Computed values

SnGe2N4 (Fd-3m), neutral Sn vacancy, 28-atom cell, from the pure elements; vdW-DF-cx (remark: doubtful: it includes the strain energy of another functional's geometry); ΔE_f: 7.68 eV
Zn2RuSi (P63/mmc), (10-10) surface, film thickness 10.3 Å; DFT-LDA (remark: doubtful: it includes the strain energy of another functional's geometry); surface energy σ: 2.15 J m-2